Computed values

r2SCAN+rVV10 predicts that Ti4Te5 (I4/mmm) has a cell volume per atom of 23.4 Å^3/atom.
r2SCAN+rVV10 predicts that Bi2SO5 (P2/c, #13) has a density ρ of 7.96 g/cm3, an energy relative to competing phases of 9 meV/atom and an atomisation energy per atom of 4.27 eV per atom.
DFT-r2SCAN predicts that Ba2SrGe2 (R-3, #148) has a net magnetization of 0.00 Bohr magnetons per atom.
r2SCAN+U+rVV10 gives VN2O7 (P1, #1) a density ρ of 2.34 g/cm3 and an energy relative to competing phases of 50 meV/atom.
r2SCAN+U predicts that AuCrF3 (P4/nmm, #129) has a density ρ of 7.34 g/cm3, an energy relative to competing phases of 355 meV/atom and a N(E_F) of 0.07 per eV per atom.
r2SCAN+rVV10 gives Zn3SnSe5 (P63/mmc) a density ρ of 5.40 g/cm3, an energy relative to competing phases of 158 meV/atom, an atomisation energy per atom of 2.99 eV per atom and a N(E_F) of 0.43 per eV per atom.
DFT-r2SCAN predicts that SrSc3As3 (C2/m, #12) (remark: the magnetic order is undecided) has a net magnetization of 0.03 Bohr magnetons per atom.
DFT-r2SCAN gives Ca2SnPF3 (R-3m) a cell volume per atom of 17.5 Å^3/atom.